First-principles data

Task: estimate the PBEsol result for Al5Cu2Rh3 (P4/mmm, tetragonal).
Answer: incompressibility 176 GPa